## Ru(EtCp)(dmpd) adsorbed on Ru(10-15) precovered with 5.9 O per nm², 1.69 nm² cell, dmpd: 2,4-dimethylpentadienyl
optB88-vdW//rev-vdW-DF2 results
remark: the same calculation in rev-vdW-DF2 missed its lab check on clean surfaces; the layer rearranges into a higher form than its reference, and a lower one may exist; the search may have missed a lower arrangement of the layer
E_ads (negative if bound): -3.36 eV
E_ads − E_ads(clean surface), positive if weaker: 0.81 eV

## adsorbate-free (100) surface of Si0.5Ge0.5 with p(2×2)-ordered tilted dimers, C atom (in C8H13Pt; bonded to 3 H and Pt; C-Pt 2.01 Å) of reacted Pt(MeCp)Me3 (split into C8H13Pt (on Ge and Si) and CH3 (on Si)), coverage 0.82 per nm²
HSE06 ΔSCF on r2SCAN+rVV10 geometries results
remark: its lab check passed, but had no case like this; one random arrangement of the alloy; other products may be lower; less sure, as electrons probably drifted into a level that the hole pulls down
C 1s core ionization energy (relative to the vacuum level of the surface with no adsorbate, calibrated using one experimental peak): 289.50 eV

## corundum (Al2O3), complex of an oxygen self-interstitial and a lanthanum atom occupying an aluminum lattice site, charge +2, spin 1, about C1 symmetry, nucleus: O with 3 Al at 1.85 to 1.94 Å, 1 O at 2.10 Å and 1 La at 2.25 Å, 2.1 Å from the atom with the most spin
HSE06 results
principal component of A(¹⁷O) with the smallest absolute value: -9.17 MHz
¹⁷O principal hyperfine coupling constant (middle by magnitude): -11.0 MHz
principal component of A(¹⁷O) with the largest absolute value: -95.1 MHz
core-polarization contribution to the ¹⁷O isotropic hyperfine coupling constant: 24.1 MHz

## CaCu9Cd2 in #127, r2SCAN structure
HSE06 results
(ρ₀λ)_a, constant mean free path: 10.3 ×10⁻¹⁶ Ω m²
ρ₀λ product along c (constant mean free path approximation): 12.7 ×10⁻¹⁶ Ω m²
resistivity × mean free path (constant MFP, based on direction-averaged conductivity): 11.0 ×10⁻¹⁶ Ω m²

## rearranged form of amorphous Si3N4 with NH2 and NH, one impact of a neutral 5 eV Cl atom, incident along the normal, aimed at a point 0.1 Å from the highest Si atom, on a line that passes 0.60 Å from H 0.7 Å above the top and 0.66 Å from N at the top, slab at 0 K
RPBE on r2SCAN geometries results
remark: not checked against measurements; one trajectory, not a mean; a learned potential made the glass
residual energy change of the relaxed slab with the Cl and everything it emitted, at rest, versus the pristine slab and the isolated projectile: -1.39 eV

## reaction MoH2(EtCp)2* → MoH(EtCp)2* + H* on Mo(110)
harmonic transition-state theory on RPBE//rev-vdW-DF2 results
remark: an adsorbate's ring lies on the surface, and has nearly left its metal; it probably has a faster way to split
log10(kf/s⁻¹) at 200 °C: 11.4
log10(kf/s⁻¹) at 300 °C: 11.8
log10(kf/s⁻¹) at 400 °C: 12.0
log10 of the backward rate constant in site⁻¹ s⁻¹ at 300 °C and unit coverages: 11.8

## clean rutile SnO2 (110) surface, ordered monolayer of the sulfonic acid C8H18O3S (R-SO3H → RSO3* + H*, R = octyl, H* on a surface anion), 4.66 molecules per nm², 2 per cell
rev-vdW-DF2 results
remark: this kind of calculation missed its lab check; sensitive to the slab's thickness; such tilts were far too large; not every molecule is bonded to the surface
tail tilt ⟨θ⟩ from the surface normal: 34 deg

## reaction Rh(C2H4)2(acac)* → Rh(CH3C(O)CHC(CH2)O)(C2H4)2* + H* on Rh(211) precovered with 7.3 CO per nm², 1.78 nm² cell, acac: acetylacetonate
rev-vdW-DF2 results
remark: this method missed its lab check on clean surfaces' barriers; it binds differently on the clean surface
change in transition-state energy from the clean surface, with both energies relative to the gas: 1.38 eV